{"compound": "Ta substituting for Ni at the Σ5 (310)[001] symmetric tilt grain boundary in CsCl-type NiAl", "system": "substituting for Ni 1.2 Å from the boundary plane, one solute atom per 0.78 nm²", "method": "r²SCAN", "remark": "not checked against measurements", "energy change on moving the solute from a substitutional site in bulk NiAl to the segregation site [eV]": -1.66}